First-principles data

PET-OMat-S (machine-learned potential) predicts that ordered Co3NiSi0.5Ge1.5 [P3m1] has a bulk modulus of 190 GPa.